bare W(110), N atom (bonded to 2 C and Zr) of intact adsorbed Zr(NMe2)4, coverage 0.88 per nm²
functional: r2SCAN ΔSCF on r2SCAN+rVV10 geometries
remark: not checked against measurements; at best metastable, as a reacted form is lower; the hole is probably overscreened in this small cell; a charge-transfer final state, so the main line may lie higher
core-level N 1s binding-energy shift (relative to N bonded to 2 C and Zr in gaseous Zr(NMe2)4, after adding the adsorbate-free surface's work function): 0.24 eV
final-state (screening) part of the N 1s shift (relative to N bonded to 2 C and Zr in gaseous Zr(NMe2)4, after adding the adsorbate-free surface's work function): -1.58 eV

hydroxylated anatase TiO2 (001) facet with 4.7 singly coordinated OH groups per nm², N atom (in C11H24N3Zr; bonded to H, 2 C and Zr) of reacted ZrCp(NMe2)3 (turned into C11H24N3Zr (with H from the slab, on O)), adsorbed at a surface density of 0.78 × 10¹⁴ per cm²
functional: PBEsol ΔSCF on r2SCAN+rVV10 geometries
remark: not checked against measurements; the real surface's full reconstruction is left out; other products may be lower
core-level N 1s binding-energy shift (relative to N bonded to 2 C and Zr in gaseous ZrCp(NMe2)3, a mean over 3 such atoms): 2.11 eV

Al0.25Ga0.75N/Si3N4 heterostructure formed on the polar surfaces of Al0.25Ga0.75N, N atom (bonded to 4 Si at 1.75 to 1.93 Å; 2.1 Å from the defect's centre; 4.2 Å into the amorphous Si3N4 from the interface at the N face (000-1) of Al0.25Ga0.75N) at an N vacancy (charge +1; 4.0 Å into the amorphous Si3N4 from the interface at the N face (000-1) of Al0.25Ga0.75N) in a stack
functional: r2SCAN ΔSCF on HSE06 geometries
remark: atoms' shifts narrowly missed their lab check; one small model of the interface
core-level N 1s binding-energy shift (relative to the same atom without the defect): 1.88 eV

Si3N4 on the polar faces of GaN, N atom (bonded to 3 Ga at 1.84 to 1.86 Å; 2.6 Å from the defect's centre; 0.9 Å into the GaN from the interface at the N face (000-1) of GaN) at interstitial H (charge -1; 1.0 Å into the amorphous Si3N4 from the interface at the N face (000-1) of GaN) in a stack
functional: HSE06 ΔSCF
remark: atoms' shifts narrowly missed their lab check; one small model of the interface
core-level N 1s binding-energy shift (relative to the same atom without the defect): -0.38 eV

bare Rh(111), N atom (in C8H24N4Ta; bonded to 2 C and Ta; N-C 1.44 to 1.46 Å, N-Ta 2.04 Å) of reacted Ta(NMe2)5 (split into C8H24N4Ta (on Rh) and C2H6N (on Rh)), coverage 1.01 per nm²
functional: PBEsol ΔSCF on r2SCAN+rVV10 geometries
remark: not checked against measurements; other products may be lower
core-level N 1s binding-energy shift (relative to N bonded to 2 C and Ta in gaseous Ta(NMe2)5, a mean over 5 such atoms, after adding the adsorbate-free surface's work function): 0.31 eV

SiO2 (nitrided) on SiC (4H polytype, (11-20) plane), N atom (bonded to 3 Si at 1.73 to 1.75 Å; 4.4 Å from the defect's centre; 1.0 Å into the 4H-SiC from the interface) at interstitial H (charge -1; 2.4 Å into the amorphous SiO2 from the interface) in a stack
functional: r2SCAN ΔSCF on HSE06 geometries
remark: atoms' shifts narrowly missed their lab check; one small model of the interface
core-level N 1s binding-energy shift (relative to the same atom without the defect): -0.50 eV

wurtzite AlN in P63mc, Zr on Al's site next to interstitial H, charge 0, atom: N with 4 Al at 1.91 to 1.95 Å and 1 Zr at 2.92 Å, 2.9 Å from the defect
functional: r2SCAN ΔSCF
remark: such values missed their lab check
core-level N 1s binding-energy shift (relative to the perfect crystal): 0.35 eV
initial-state part of the N 1s shift (relative to the perfect crystal): 0.49 eV
final-state (screening) part of the N 1s shift (relative to the perfect crystal): -0.14 eV

Si4O5N2 on (001) silicon, N atom (bonded to 3 Si at 1.74 to 1.85 Å; 3.0 Å from the defect's centre; 2.0 Å into the amorphous Si4O5N2 from the interface) at an N vacancy (charge +1; 1.6 Å into the amorphous Si4O5N2 from the interface) in a stack
functional: HSE06 ΔSCF
remark: atoms' shifts narrowly missed their lab check; one small model of the interface
core-level N 1s binding-energy shift (relative to the mean line inside the amorphous Si4O5N2 without the defect): 0.21 eV

monoclinic zirconium dioxide in P2_1/c, pair made of a tantalum substitutional on zirconium and a nitrogen substitutional on oxygen, charge 0, on the O site with 4 Zr at 2.15 to 2.27 Å, atom: N with 1 Ta at 1.98 Å, 3 Zr at 2.18 to 2.29 Å and 1 O at 2.57 Å, part of the defect
functional: PBEsol ΔSCF on r2SCAN geometries
remark: such values missed their lab check
core-level N 1s binding-energy shift (relative to N on O's site at charge -1): 0.50 eV